| compound | space group | case | functional | result |
|---|---|---|---|---|
| AgZn2GaTe4 | I-42m, No. 121 | - | HSE | theoretical smallest direct gap 1.623 eV; hole mass (harmonic mean over directions) 0.277 m_e |
| FePd | I41/amd, No. 141 | (001)-plane biaxial strain: +0.5% | MEAM (force field) | lowest optical phonon at the zone centre (negative if imaginary) 137.8 cm⁻¹ |